Simulation summary

| Formula | Space group | Theory | Effective nonlinear optical coefficient at 1064 nm maximized over phase-matching directions [pm/V] |
|---|---|---|---|
| Pb4Hf3TeO13 | R3m | Miller's rule for second-harmonic generation (r2SCAN's χ⁽²⁾, scaled to HSE06's gap) | 0.00 |